DFT results

| Crystal | Space group | Method | Result |
|---|---|---|---|
| rhombohedral Hf5N4 | No. 166 | PET-OMAD-S (machine-learned potential) | formation energy -1.7 eV atom⁻¹ |
| monoclinic VNbO4 | No. 15 | TASK | max. atomic spin moment ms 1.919 μB |